Simulation summary

Task: estimate the r2SCAN+rVV10//rev-vdW-DF2 result for atomic I adsorbed on Si-terminated tetragonal MoSi2(112) precovered with 3.6 (Cp) per nm² (lateral cell area: 1.65 nm²) (remark: the same calculation in rev-vdW-DF2 missed its lab check on clean surfaces; the search may have missed a lower arrangement of the layer).
Answer: adsorption energy (negative values indicate binding) -2.16 eV

Task: estimate the optB88-vdW//rev-vdW-DF2 result for SiI2 on Ru/Si-terminated CsCl-type RuSi(110) precovered with 10.3 Si atoms per square nanometre (lateral cell area: 0.97 nm²) (remark: the same calculation in rev-vdW-DF2 missed its lab check on clean surfaces).
Answer: adsorption energy (negative values indicate binding) -2.77 eV

Task: estimate the rev-vdW-DF2//r2SCAN+rVV10 result for ZrCl4 on fluorinated anatase TiO2(001) (4.7 terminal F/nm²) (molecularly adsorbed at 0.78 per nm²) (remark: not checked against measurements; the real surface's reconstruction is left out).
Answer: E_ads (negative for stable adsorption) -1.48 eV

Q: What does r2SCAN+rVV10//rev-vdW-DF2 give for HCN on the Al/Co-terminated (110) surface of CoAl at an initial AlCl coverage of 3.3 nm⁻² (lateral cell area: 0.91 nm²) (remark: the same calculation in rev-vdW-DF2 missed its lab check on clean surfaces; the slab's lower magnetic state isn't used)?
A: The adsorption energy (negative values indicate binding) is -2.99 eV and the ΔE_ads relative to the clean surface (positive = weaker adsorption) is -0.33 eV.

Q: What does rev-vdW-DF2//r2SCAN+rVV10 give for CoCp(CO)2 adsorbed on hydroxylated β-Ga2O3(010), with 5.8 terminal OH and 5.8 bridging OH per nm² (molecularly adsorbed at 0.73 per nm²) (remark: not checked against measurements)?
A: The E_ads (negative for stable adsorption) is -0.64 eV.

Task: estimate the optB88-vdW//rev-vdW-DF2 result for WCl6 on tetragonal WSi2(112), Si-terminated, precovered with N(CH3)2 (3.2 nm⁻²) (lateral cell area: 1.24 nm²) (remark: the same calculation in rev-vdW-DF2 missed its lab check on clean surfaces; it may split as it lands).
Answer: adsorption energy (negative values indicate binding) -2.40 eV

Task: estimate the r2SCAN+rVV10//rev-vdW-DF2 result for N2O on Ru(0001) precovered with C8H12 (1,5-cyclooctadiene) at 1.3 per nm² (1.59 nm² cell, cod: 1,5-cyclooctadiene) (remark: the same calculation in rev-vdW-DF2 missed its lab check on clean surfaces).
Answer: adsorption energy (negative values indicate binding) -1.63 eV

Task: estimate the optB88-vdW//rev-vdW-DF2 result for adsorbed SiH3N(CH3)2 on the silicon-terminated (111) surface of NiSi2 already bearing 1.7 PF3 per square nanometer (lateral cell area: 1.15 nm²) (remark: the same calculation in rev-vdW-DF2 missed its lab check on clean surfaces; an adsorbed state may be short-lived).
Answer: adsorption energy (negative values indicate binding) -1.47 eV and ΔE_ads relative to the clean surface (positive = weaker adsorption) -0.51 eV